According to DFT (r2SCAN), Sc3AuZn8 (R3m) has a unscreened plasma energy of free electrons of 2.98 eV, a least unscreened plasma energy over polarisations of 2.70 eV, a lowest plasmon of 13.30 eV, a plasmonic quality −ε1/ε2 at 633 nm of 0.39, a sunlight absorbed by an opaque piece of 37 % and a daylight through a 10 nm film of 27 %.
At the hybrid DFT (HSE06) level, MnMgLi₂Br₆ (R3, no. 146) shows a calculated least direct gap of 4.84 eV.
According to DFT (r2SCAN), GaV₇ (I4/mmm, no. 139) has a wavelength (dip in reflectance) of 460 nm and a reflectance (dip in reflectance) of 49 %.
According to hybrid DFT (HSE06), PmLaO₂Br₂ (P4mm, no. 99) (remark: 4f levels left out) has a calculated band gap of 5.3 eV.
According to r2SCAN+rVV10 shifted to the HSE06 gap, C22H30N4O6 (P-1) has a refractive index at 589 nm (at 46° from c) of 1.55, a refractive index at 589 nm (nearly perpendicular to the ac plane) of 1.85 and a refractive index at 589 nm (at 32° from a) of 2.61.
At the r2SCAN+U level, Ni₅CrO₁₀B₂ (Pmc2₁, no. 26) shows a mean Bader basin volume (Ni) of 8.3 Å³, a mean Bader basin volume (Cr) of 7.7 Å³, a mean Bader basin volume (B) of 1.5 Å³ and a mean Bader basin volume (O) of 11.3 Å³.
According to DFT (r2SCAN), Bi₂DyO₄I (P4/mmm, no. 123) has an electrons per atom (filled shells, O 2p) of 5.0, a band centre from the valence band top (filled shells, O 2p) of -2.75 eV, an electrons per atom (filled shells, I 5p) of 5.5 and a band centre from the valence band top (filled shells, I 5p) of -1.50 eV.
According to DFT (r2SCAN), PdIrAs (P4/nmm, no. 129) has an energy of formation of -0.3 eV/atom.
At the GW (G0W0@r2SCAN) level, MnCoY₂O₆ (P2₁/c, no. 14) shows a calculated band gap of 2.0 eV.
At the r2SCAN+rVV10 level, ordered HgI₀.₅Br₁.₅ (Pmm2, no. 25) shows an electron mass (along b) of 0.22 m_e, an electron mass (along a) of 0.25 m_e and an electron mass (along c) of 0.29 m_e.
According to r2SCAN + spin-orbit coupling, C₁₀H₂₂N₄S₂ (P2₁/c, no. 14) has a valence spin splitting of 0.00 meV, a valence spin splitting coefficient α of 0.00 eV Å, a conduction spin splitting of 0.00 meV and a conduction spin splitting coefficient α of 0.00 eV Å.
At the DFT (r2SCAN) level, Zn₄B₂S₆O₂₅ (P3̄, no. 147) shows a gap slope with pressure of 63.6 meV/GPa, a calculated gap slope with log volume of -4.22 eV, a calculated least direct gap slope with log volume of -4.22 eV and a hydrostatic bulk modulus of 66.3 GPa.